First-principles data

Q: What does r²SCAN give for double perovskite ScBa<sub>2</sub>SbO<sub>6</sub>?
A: The volumetric mass density is 6.42 g/cm³, the energy above the convex hull of competing phases is -126 meV per atom and the cohesive energy E<sub>c</sub> is 5.72 eV atom⁻¹.
As measured, ScBa2SbO6 (tetragonal) has a density of 6.54 g/cm³.

Task: estimate the r²SCAN result for tetragonal intermetallic NiIn<sub>3</sub> in P4<sub>2</sub>/mnm.
Answer: magnetic moment 0.0 μB per atom

Task: estimate the r²SCAN result for LiPa3O8 in Pm-3m.
Answer: formation energy per atom -3.7 eV atom⁻¹

Q: What does r²SCAN give for tetragonal ordered Co<sub>3</sub>Ge<sub>0.5</sub>Si<sub>0.5</sub>(1 1 1) in P4/mmm?
A: The surface energy γ is 2.2 J/m2.

Q: What does r2SCAN+rVV10 give for monoclinic Nb<sub>3</sub>Ag<sub>2</sub>O<sub>7</sub>F<sub>3</sub> in Cc?
A: The formation energy per atom is -2.5 eV atom⁻¹.

Q: What does r2SCAN+U give for orthorhombic mercury(II) molybdate in Cmcm?
A: The formation energy per atom is -1.4 eV atom⁻¹.

Task: estimate the r2SCAN+rVV10 result for the (0 1 0) face of monoclinic AcTaO<sub>4</sub> (actinium tantalum oxide) in C2/c.
Answer: surface energy γ 0.9 J/m2

Task: estimate the HSE06 result for Tm2Hf2O7 in P1 (remark: 4f levels left out).
Answer: calculated bandgap 5.6 eV

Q: What does r²SCAN give for Lu7Pt16Cu8Be in Imm2?
A: The shear modulus is 67 GPa and the elastic modulus (E) is 177 GPa.

Task: estimate the r²SCAN result for rhombohedral Th<sub>3</sub>ZrO<sub>8</sub> (thorium zirconium oxide) in R-3m.
Answer: magnetic moment 0.0 μB per atom

Q: What does r²SCAN give for orthorhombic Be<sub>2</sub>PN<sub>3</sub> in Cmc2<sub>1</sub>?
A: The formation energy per atom is -1.2 eV atom⁻¹.

Task: estimate the r²SCAN result for the (100) surface of RhAuSn4 in P4/mmm.
Answer: surface energy γ 0.7 J/m2

Q: What does HSE06 give for tetragonal Ba<sub>8</sub>O<sub>9</sub> in I4/mmm?
A: The calculated bandgap is 3.5 eV.

Task: estimate the r2SCANh result for hexagonal InRe<sub>3</sub>N<sub>6</sub> (indium rhenium nitride) in P6<sub>3</sub>22.
Answer: calculated min. direct gap 1.13 eV, calculated band gap in the presence of spin-orbit coupling 1.11 eV, volumetric mass density 10.77 g/cm³ and energy above the convex hull of competing phases -69 meV per atom

Q: What does r2SCAN+rVV10 give for rhombohedral Bi<sub>3</sub>In<sub>3</sub>Se<sub>8</sub> (bismuth indium selenide) in R-3m?
A: The formation energy per atom is -0.5 eV atom⁻¹.

Task: estimate the r²SCAN result for monoclinic intermetallic K<sub>2</sub>MgSn in P2<sub>1</sub>/m.
Answer: calculated bandgap 0.3 eV

Q: What does r2SCAN+rVV10 give for the (0001) face of trigonal Bi<sub>2</sub>In<sub>2</sub>Se<sub>5</sub> (bismuth indium selenide) in P-3m1?
A: The surface energy γ is 0.1 J/m2.

Task: estimate the HSE06 result for monoclinic Rh<sub>4</sub>Ga<sub>4</sub>Cu<sub>6</sub>YLaO<sub>24</sub> in P2/m.
Answer: calculated bandgap 1.1 eV

Q: What does r²SCAN give for the (1 0 1) face of orthorhombic LiIr<sub>3</sub>Ge<sub>2</sub> (lithium iridium germanide) in Pnma?
A: The work function is 4.1 eV.

Q: What does HSE06 give for monoclinic SnZn<sub>3</sub>PN<sub>5</sub> in P2<sub>1</sub>?
A: The calculated min. direct gap is 2.87 eV and the calculated band gap in the presence of spin-orbit coupling is 2.82 eV.

Task: estimate the r2SCAN+rVV10 result for SbSe2 in Cmc21.
Answer: elongation of the equilibrium morphology 1.33 and formation energy of a 5-nanometer particle -0.169 eV atom⁻¹

Task: estimate the r2SCAN+U result for tetragonal Na<sub>2</sub>V<sub>3</sub>O<sub>8</sub> (sodium vanadium oxide) in P4bm.
Answer: volumetric mass density 2.86 g/cm³ and energy above the convex hull of competing phases 57 meV per atom

Task: estimate the r²SCAN result for TiTcSi in P-62m.
Answer: volumetric mass density 6.78 g/cm³, energy above the convex hull of competing phases -234 meV per atom, cohesive energy E<sub>c</sub> 6.10 eV atom⁻¹ and N(E<sub>F</sub>) 0.26 per eV per atom

Q: What does r²SCAN give for L10 NiPd in P4/mmm?
A: The average volume per atom is 13 A^3/atom.